First-principles data

K3Nb2AsSe11 in Cc, #9
functional: DFT (PBEsol)
E_f: -0.7 eV atom⁻¹

L21 Ru2MnGe
functional: MACE-MPA-0 (a learned potential that was trained on PBE), at its own relaxed structure and not DFT's
E_f: -0.3 eV atom⁻¹

C15 YAl2
functional: BEEF-vdW
unit cell dimension a: 7.862 Å
measured: a = 7.86 Å (MgCu2 type (C15))

CsCl-type TlBr
functional: LAK
aggregate shear modulus: 8.98 GPa
E (polycrystalline average): 24.0 GPa
polycrystalline Poisson's ratio ν: 0.336
elastic stiffness constant C11: 40.6 GPa
elastic stiffness constant C12: 16.2 GPa
elastic stiffness constant C13: 16.2 GPa
measured: shear modulus = 8.7 GPa, Young's modulus = 23 GPa, Poisson's ratio = 0.324 (CsCl type, single crystal, 293 K, Hill average of single-crystal constants, ultrasonic pulse), C11 = 37.8 GPa (cubic, single crystal, 293 K), C12 = 14.8 GPa (cubic, single crystal, 298 K)

CrB-type YSi in Cmcm
functional: DFT (PBEsol)
E_f: -0.9 eV atom⁻¹
measured: formation enthalpy = -135 kJ/mol (298 K)

Bi2MnTe4 in R-3m, #166
functional: AM05, Reuss's bound, as under hydrostatic pressure
K_0: 16 GPa

chalcopyrite ZnSnP2 in I-42d
functional: r²SCANh
remark: without LO-TO splitting
highest-frequency Γ mode without LO–TO splitting: 363 1/cm

double perovskite Sr2CaWO6 in P21/c, #14
functional: optB86b-vdW
E_f: -3.0 eV atom⁻¹